Calculated properties

Si<sub>2</sub>CN<sub>4</sub> in Aea2, orthorhombic, -1.5% equibiaxial strain in (010); GLLB-SC; CBM effective mass: 1.25 m_0
K2AgRhCl6 in Fm-3m; r²SCAN; CBM effective mass: 0.46 m_0
Ca<sub>2</sub>ScTaO<sub>6</sub> in P4/mmm, tetragonal; GGA-PBEsol (remark: doubtful); CBM effective mass: 0.42 m_0
tungstenite (WS<sub>2</sub>) in P6<sub>3</sub>/mmc, hexagonal, applied [11-20]–[1-100] shear of +1.2%; r2SCAN+rVV10 (remark: doubtful); CBM effective mass: 0.53 m_0